| formula | space group | case | theory | remark | result |
|---|---|---|---|---|---|
| GaP (gallium phosphide) | F-43m, no. 216 | P PKA, primary knock-on atom with 4 bonds to Ga, given 15.7 eV of kinetic energy along [1 0.08 0.09], 55° from head-on with a bonded neighbor, aimed 1.4 Å wide of the Ga atom 4.3 Å ahead, one 144-atom simulation at 0 K | HSE06 on r²SCAN geometries | not checked against measurements | stored energy of the relaxed damage 7.58 eV |
| GaInAs2 | - | In PKA, CuAu-ordered zinc-blende lattice, recoiling atom coordinated by 4 As, 144-atom supercell at 0 K, launched along [0.59 -0.24 1] (47° from the nearest bonded neighbour), 1.1 Å impact parameter on the As atom 4.7 Å ahead, one trajectory, recoil energy 13.1 eV | HSE06 on r²SCAN geometries | not checked against measurements | stored energy of the relaxed damage 4.03 eV |
| AlF3 (aluminum fluoride) | - | F PKA, α-AlF3 structure, struck atom bonded to 2 Al, 176-atom cell, T = 0 K, recoil about 3° off [11-20] and 39° off the nearest bond vector, passing 0.2 Å from the F atom 4.8 Å ahead, one 22.6 eV recoil run | PBEsol on r²SCAN geometries | not checked against measurements | stored energy of the relaxed damage 5.31 eV |
| WSe2 (tungsten diselenide) | - | Se PKA, 2H polytype, 3-fold W-coordinated, 150-atom supercell at 0 K, r2SCAN+rVV10 lattice constants, recoil ~3° off a bond axis, pointing towards that neighbour, 3° from the nearest bond direction, 46° from the c axis, impact parameter 0.1 Å to the W atom 2.5 Å ahead, single trajectory at a 35.7 eV recoil | PBEsol on r²SCAN geometries | not checked against measurements | stored energy of the relaxed damage 8.70 eV |
| SiC (silicon carbide) | P63mc, no. 186 | Si PKA, 4H polytype, single trajectory of a 61.6 eV PKA on one of the inequivalent sites, coordinated by 4 C, 192-atom supercell at 0 K, recoil direction about 3° from [0001] and 3° from the direction to a bonded neighbor, impact parameter 0.1 Å with the C atom 1.9 Å ahead | HSE06 on r²SCAN geometries | not checked against measurements | stored energy of the relaxed damage 5.77 eV |
| BN (boron nitride) | - | N PKA, h-BN structure, bonded to 3 B, 192-atom cell, 0 K, r2SCAN+rVV10 lattice parameters, PKA direction [0.16 -1 0.84 0.47] in four-index notation, 60° off-bond, 1.0 Å impact parameter on the N atom 4.2 Å ahead, individual trajectory, recoil energy 24.8 eV | RPBE on r²SCAN geometries | not checked against measurements | stored energy of the relaxed damage 10.24 eV |
| WS2 (tungsten disulfide) | - | W PKA, 2H, PKA with 6 S neighbours, 150 atoms, T = 0 K, r2SCAN+rVV10 lattice, direction [0.69 0.31 -1 -0.51], 31° from the closest bond vector, passing 1.2 Å from the S atom 2.1 Å ahead, one run with E_PKA = 17.2 eV | HSE06 on r²SCAN geometries | not checked against measurements | stored energy of the relaxed damage 10.24 eV |
| GaN (gallium nitride) | P63mc, no. 186 | Ga PKA, WZ, PKA coordinated by 4 N, 192 atoms, 0 K, [0.91 -0.22 -0.69 -1] recoil, 48° to a PKA→bonded neighbor vector, impact parameter b = 0.9 Å for N 4.5 Å downrange, single run, E_PKA = 29.7 eV | PBEsol on r²SCAN geometries | not checked against measurements | stored energy of the relaxed damage 10.70 eV |
| Si2N2O (disilicon dinitride oxide) | - | O PKA, sinoite, lattice axes ordered c < b < a, site with 2 bonds to Si, 200-atom cell, 0 K, primary knock-on directed roughly 3° off [100], 18° from the nearest bond direction, line passing 0.5 Å from the Si atom 1.6 Å ahead, single MD trajectory, recoil energy 35.7 eV | HSE06 on r²SCAN geometries | not checked against measurements | stored energy of the relaxed damage 8.61 eV |
| MoS2 (molybdenum disulfide) | - | Mo PKA, 2H, PKA with 6 S neighbours, 150 atoms, T = 0 K, r2SCAN+rVV10 lattice, direction [0.69 0.31 -1 -0.51], 31° from the closest bond vector, passing 1.2 Å from the S atom 2.1 Å ahead, one run with E_PKA = 22.6 eV | HSE06 on r²SCAN geometries | not checked against measurements | stored energy of the relaxed damage 9.20 eV |
| InP (indium phosphide) | F-43m, no. 216 | P PKA, PKA bonded to 4 In, 144-atom supercell, T = 0 K, recoil about 3° off [-1-1-1] and 3° from the direction to a bonded neighbor, impact parameter 0.1 Å with the In atom 2.5 Å ahead | r²SCAN molecular dynamics | not checked against measurements | stored energy of the relaxed damage for a recoil energy of 17.2 eV 5.48 eV |
| Sb2Te3 (antimony telluride) | - | Te PKA, tetradymite structure, site with 6 Sb neighbours, 140 atoms, T = 0 K, r2SCAN+rVV10 lattice, knock-on along [-0.35 1 -0.65 0.03] at 36° to the closest bond direction, path passing 0.9 Å from the Te atom 4.2 Å ahead, one run, E_PKA = 10.9 eV | HSE06 on r²SCAN geometries | not checked against measurements | stored energy of the relaxed damage 0.97 eV |